Computed values

crystal & symmetry & case & functional & remark & result \\
\hline
amorphous Al2O3 on amorphous SiO2 & - & O atom (bonded to 1 H at 1.00 Å and 2 Al at 1.85 to 1.92 Å; bonded to the added H; 2.6 Å into the amorphous Al2O3 from the interface) at an O vacancy with added 2 H (charge +2; 1.8 Å into the amorphous Al2O3 from the interface) in a stack & HSE06 ΔSCF & atoms' shifts narrowly missed their lab check; one small model of the interface; includes a wider rearrangement of the stack & core-level O 1s binding-energy shift (relative to the same atom without the defect) 2.60 eV \\
tetragonal germanium(IV) oxide & - & vacancy on O's site, direction-averaged, at a neutral defect density of 1e20 cm^-3 & r²SCAN + T-matrix and Boltzmann transport & this method missed its lab check; a lower structure may have been missed; this charge state may not be the stable one & lattice thermal conductivity at 300 K (free paths limited by boundaries to 20 nm) 13.0 W/(m K); lattice thermal conductivity at 300 K (free paths limited by boundaries to 100 nm) 20.8 W/(m K); lattice thermal conductivity at 300 K (free paths limited by boundaries to 1000 nm) 29.5 W/(m K) \\
Ir & Fm-3m & cleavage through a sheet of Te on Ir sites in the (111) plane, 3.91 Te per nm² or 1 per 4 primitive cells of the plane, neutral cell, cut between atomic planes 2.22 Å apart & r2SCAN & - & rigid separation energy (at a rigid opening of 0.25 Å) 0.403 J/m²; rigid separation energy (at a rigid opening of 0.45 Å) 0.987 J/m²; rigid separation energy (at a rigid opening of 0.65 Å) 1.574 J/m²; rigid separation energy (at a rigid opening of 0.9 Å) 2.196 J/m²; rigid separation energy (at a rigid opening of 1.4 Å) 3.004 J/m²; rigid separation energy (at a rigid opening of 2.2 Å) 3.527 J/m² \\
platinum dialuminide & Fm$\bar{3}$m & vacancy-mediated Cd diffusion, occupying the Al lattice site, associated with a missing Al atom & RPBE on r²SCAN geometries & not checked against measurements & solute-vacancy binding energy (positive if they attract) 0.17 eV \\
dissociation of adsorbed SiH$_{3}$OCH(CH$_{3}$)$_{2}$ into adsorbed CH$_{3}$CH(CH$_{3}$)O and SiH$_{3}$ on Si/Ti-terminated C54-TiSi$_{2}$(131) (axis setting a < b < c) & - & - & rev-vdW-DF2 & this method missed its lab check; no saddle, as the path falls straight to the products; the top lies below the separated reactants or products & energy of the proposed path's top above the adsorbed reactant -0.02 eV; energy of the proposed path's top relative to the gas-phase reactant -1.94 eV \\
monoclinic hafnium(IV) oxide & - & $\mathrm{Br_{O}}$ defect, charge +2, spin 1/2, on the O site with 3 Hf at a mean 2.08 Å, about C1 symmetry, nucleus: O with 3 Hf at 2.12 to 2.30 Å and 1 Br at 2.34 Å, with the most spin & HSE06 & this charge is never the stable one & net p spin on the atom (in its PAW sphere) 0.490 electrons \\
ClF3 adsorbed on fluorinated anatase TiO2(101), with 5.2 terminal F and 5.2 bridging F per nm² & - & coverage 0.86 per nm², intact & rev-vdW-DF2//r²SCAN+rVV10 & not checked against measurements & adsorption energy (negative if bound) -0.22 eV \\
O vacancy with 2 added H atoms near the amorphous HfO$_{2}$/amorphous SiO$_{2}$ interface & - & within non-crystalline SiO$_{2}$, 1.5 Å from interface no. 1 & HSE06 & one site in one model; includes a wider rearrangement of the stack; not checked against measurements & binding energy (positive if bound) relative to 2 free H atoms (charge 0 before and after) 5.54 eV; binding energy (positive if bound) relative to 2 free H atoms (Fermi level at the CBM of amorphous HfO2) 5.00 eV \\